Computed values

* In₆Ni (P4/mmm): BEEF-vdW V/N 25.4 Å3/atom
* In₄AsPSb₂ (I4̄), under uniaxial strain of +2% in the [001] direction, other dimensions fixed: LDA strain energy 2.576 meV atom⁻¹, uniaxial stress (tension positive) 1.475 GPa
* CuAuNi₂ (P4/mmm): r2SCAN V/N 12.5 Å3/atom
* Cu3Al (P4/mmm): PBEsol mass density 7.540 g/cm³, nearest-neighbor distance averaged over all atoms 2.563 Å, lattice constant a 3.650 Å, c lattice constant 3.599 Å, mean first-shell distance at the Cu site 2.623 Å
* BiLa₆AsO₁₂ (R3̄): SevenNet-l3i5 (machine-learned potential) C44 38.86 GPa, highest Gamma-point phonon wavenumber of the calculated cell 476.8 cm⁻¹, Voigt-Reuss-Hill Poisson ratio ν_VRH 0.347, aggregate compressional wave velocity V_P 4.938 km/s, polycrystalline shear wave velocity 2.387 km/s, θ_D from the mean sound velocity 307.8 K
* Ru₄Sr₂Ge₂AsP (Amm2): PBEsol (remark: without LO-TO splitting) top zone-centre optical mode 383 cm⁻¹
* TiSe₂ (R3m): LDA (VWN) density of states within about 0.2 eV of the Fermi energy 0.653 states/eV per atom, mean Fermi velocity ⟨v_F⟩ 1.801 10⁵ m/s
* SnPbS2 (P-3m1): PBEsol density of states within about 0.4 eV of the Fermi energy 0.143 states/eV per atom, highest Gamma-point phonon wavenumber of the calculated cell 226.0 cm⁻¹
* GaCaAsO (P6₃mc): r2SCAN electron band mass 0.29 m_e
* Ga₄C₃ (R3̄m), -0.8% (0001) biaxial strain: PET-OMat-S (machine-learned potential) strain energy 1.845 meV atom⁻¹, average in-plane stress (tensile positive) -2.957 GPa
* AuRb₄Br₃ (Cmmm): GAM θ_D from the mean sound velocity 123.4 K
* half-Heusler BiRhZr: LDA harmonic mean of the directional hole effective masses 0.350 m_e
* Cu₂RuCa (R3m): SOGGA density of states within about 0.2 eV of the Fermi energy 0.748 states/eV per atom, mean Fermi velocity ⟨v_F⟩ 2.350 10⁵ m/s
* In₂SeS (Cm), under uniaxial strain of +2% in the [010] direction, other dimensions fixed: LDA (VWN) computed smallest valence-to-conduction band gap at the same k-point 1.187 eV
* Au₂CuIr₆Ta₃ (Immm): optB88-vdW density of states within about 0.4 eV of the Fermi energy 0.601 states/eV per atom
* Ba4O3 (P-43m): mBEEF computed smallest valence-to-conduction band gap at the same k-point 0.657 eV